Computed values

According to r2SCAN, an O atom (bonded to 2 In and 2 Ga; 2.99 Å from the defect) at an O vacancy (charge +2; the missing O was bonded to 3 In; nearest metals In at 2.3 Å, In at 2.6 Å, In at 2.7 Å, Ga at 2.8 Å and Ga at 3.1 Å) in InGaZnO$_4$ quenched into the amorphous state at 3 K ps⁻¹ (remark: not checked against measurements; a learned potential made the glass; without the cell's charged background, about 0.2 eV higher per unit of positive charge; with the core hole its sign may differ) has an initial-state O 1s binding-energy shift (relative to its element's mean in the defect-free film) of 0.20 eV and an initial-state O 1s binding-energy shift (relative to the same atom without the defect) of 0.09 eV.